First-principles data

formula & space group & case & method & remark & result \\
\hline
Nb$_{5}$Rh & C2/m & - & DFT (PBEsol) & - & mean atomic volume 16.8 Å3/atom \\
1T-vanadium disulfide & P-3m1 & - & r2SCAN+D3(BJ) & - & theoretical electronic band gap 0.00 eV \\
Ge$_{2}$W & I4/mmm & - & AM05 & - & density of states within about 0.2 eV of the Fermi energy 0.274 states/eV per atom; mean Fermi velocity ⟨v$_{F}$⟩ 4.561 10⁵ m/s \\
Na$_{2}$BaBe$_{2}$F$_{8}$ & R-3m & using the Na$_{2}$SrBe$_{2}$F$_{8}$ cell parameters & mBJ & - & theoretical electronic band gap 10.69 eV \\
ordered TiP$_{0.5}$Sb$_{0.5}$ & P6$_{3}$/mmc & [11-20] axis strained uniaxially by +2% & DFT (r2SCAN) & - & reflectivity at 589 nm 42.97 %; n(589 nm) 3.286; optical extinction coefficient at a wavelength of 589 nm 2.163; n(193 nm) 1.772; optical extinction coefficient at a wavelength of 193 nm 2.330 \\
CaIrPb$_{2}$ & Cmcm & - & vdW-DF-cx & - & density of states within about 0.2 eV of the Fermi energy 0.519 states/eV per atom \\
LaZnSbS & R-3m & - & MACE-MPA-0 (machine-learned potential) & without LO-TO splitting & highest-frequency Γ mode without LO–TO splitting 231 1/cm \\
SnS$_{2}$ (tin disulfide) & R-3m & - & DFT (r2SCAN) & - & hole effective mass (harmonic mean over directions) 1.314 m₀ \\